{"formula": "CdZn2F6", "sg": "Pbcn", "xc": "hybrid DFT (HSE06)", "calculated least direct gap [eV]": 5.77, "calculated band gap with spin-orbit coupling [eV]": 5.76}
{"formula": "Hf3CoSi3", "sg": "C2/m", "case": "(20-1) face", "xc": "DFT (r2SCAN)", "work function [eV]": 3.49}
{"formula": "Rb5Ti12N18", "sg": "P2/m", "xc": "DFT (r2SCAN)", "bulk modulus [GPa]": 142}
{"formula": "Ba2InNbO6", "sg": "Fm-3m", "case": "ion: H, by: interstitial, directions: 3", "xc": "HSE06 (on a learned potential's structures, which DFT didn't relax again where its forces were small, with any size correction from that potential's own relaxations, and in HSE06's lattice)", "migration barrier for interstitial H in all three directions, by HSE06 [eV]": 0.41}
{"formula": "Ca3Ga2Hf2SiO12", "sg": "I4_1/acd", "xc": "hybrid DFT (HSE06)", "calculated band gap [eV]": 5.77}
{"formula": "Tl3VO4", "sg": "P63", "xc": "r²SCAN+rVV10", "volume [Å³/atom]": 19.5}
{"formula": "Mg4Ni3Pt9", "sg": "Pm-3m", "xc": "BEEF-vdW", "remark": "the magnetic order is undecided", "largest atomic moment [μB]": 0.69, "magnetisation [T]": 0.15, "size of the spin polarisation at Fermi level [%]": 31}
{"formula": "Ba2PbO2(SO4)", "sg": "Cmc21", "xc": "DFT (r2SCAN)", "formation energy [eV/atom]": -2.24}
{"formula": "Nb3Mo18Tc4S47", "sg": "Cm", "xc": "r²SCAN+rVV10", "remark": "the magnetic order is undecided", "magnetic moment [μB/atom]": 0.04}
{"formula": "K9HC13O(OH)8", "sg": "P1", "xc": "r²SCAN+rVV10", "volume [Å³/atom]": 12.4}
{"formula": "Sr8Hf3Ge5O24", "sg": "I4/mmm", "xc": "DFT (r2SCAN)", "formation energy [eV/atom]": -2.92}
{"formula": "Mg6Ti9N16", "sg": "P2/m", "xc": "DFT (r2SCAN)", "bulk modulus [GPa]": 201}